{"compound": "m-zirconia", "system": "C substituting for O adjacent to Ga substituting for Zr, charge +2, spin 1/2, on the O site with 3 Zr at a mean 2.09 Å, about C1 symmetry, nucleus: O with 1 C at 1.34 Å and 2 Zr at 2.10 to 2.40 Å, 1.34 Å from the atom with the most spin", "method": "r2SCAN on HSE06 geometries", "¹⁷O CQ [MHz]": -7.26, "Voronoi atomic spin population ρ [electrons]": 0.105}
{"compound": "o-hafnium oxide", "space_group": "#29", "system": "F substituting for O adjacent to N substituting for O, charge -1, spin 1/2, on the O site with 3 Hf at a mean 2.10 Å and the O site with 4 Hf at a mean 2.18 Å, about C1 symmetry, nucleus: O with 3 Hf at 2.03 to 2.15 Å, 2.15 Å from the atom with the most spin", "method": "r2SCAN on HSE06 geometries", "remark": "this charge is never the stable one; the electron may be partly the host's own", "¹⁷O CQ [MHz]": 1.94, "Voronoi atomic spin population ρ [electrons]": 0.070}
{"compound": "sapphire (alumina)", "system": "Mn substituting for Al, charge +1, spin 3/2, about C3 symmetry, nucleus: O with 1 Mn at 1.87 Å and 3 Al at 1.88 to 2.02 Å, 1.87 Å from the atom with the most spin, mean of 3 alike", "method": "r2SCAN on HSE06 geometries", "¹⁷O CQ [MHz]": -3.84, "Voronoi atomic spin population ρ [electrons]": 0.044}
{"compound": "HfSiO4", "space_group": "I41/amd", "system": "F on O's site next to Y on Hf's site, charge +1, spin 1/2, about Cs symmetry, nucleus: O with 1 Si at 1.60 Å and 2 Hf at 2.14 to 2.30 Å, 2.66 Å from the atom with the most spin, mean of 2 alike", "method": "r2SCAN on HSE06 geometries", "remark": "the sign means little, as η is near 1", "¹⁷O CQ [MHz]": -2.07}
{"compound": "HZO", "space_group": "#7", "system": "F substituting for O adjacent to Ga substituting for Hf, polar orthorhombic phase, Hf and Zr in alternate (001) planes, charge +1, spin 1/2, on the O site with 2 Hf and 1 Zr at a mean 2.11 Å, about C1 symmetry, nucleus: O with 1 Hf at 2.05 Å and 2 Zr at 2.05 to 2.17 Å, 2.76 Å from the atom with the most spin", "method": "r2SCAN on HSE06 geometries", "remark": "a lower, rearranged state exists", "¹⁷O CQ [MHz]": -1.60, "Voronoi atomic spin population ρ [electrons]": 0.040}
{"compound": "cubic yttrium oxide", "space_group": "#206", "system": "Ca substituting for Y adjacent to Si substituting for Y, charge -1, spin 1/2, on the Y site with 6 O at a mean 2.28 Å and the Y site with 6 O at a mean 2.28 Å, about C1 symmetry, nucleus: O with 4 Y at 2.22 to 2.37 Å, 2.37 Å from the atom with the most spin", "method": "r2SCAN on HSE06 geometries", "remark": "this charge is never the stable one", "¹⁷O CQ [MHz]": -0.98, "Voronoi atomic spin population ρ [electrons]": 0.059}
{"compound": "quartz (silica)", "space_group": "#154", "system": "N substituting for O adjacent to Na in an interstitial position, charge +1, spin 1/2, about C1 symmetry, nucleus: O with 2 Si at 1.60 to 1.61 Å, 2.69 Å from the atom with the most spin", "method": "r2SCAN on HSE06 geometries", "¹⁷O CQ [MHz]": -5.03, "Voronoi atomic spin population ρ [electrons]": 0.024}
{"compound": "B1 magnesium oxide", "system": "Sc substituting for Mg adjacent to a Mg-site vacancy, charge +1, spin 1, about C2v symmetry, nucleus: O with 6 Mg at 2.07 to 2.13 Å, 2.95 Å from the atom with the most spin, mean of 2 alike", "method": "r2SCAN on HSE06 geometries", "remark": "HSE06, which gave the structure, may spread the hole too far", "¹⁷O CQ [MHz]": -0.79, "Voronoi atomic spin population ρ [electrons]": 0.037}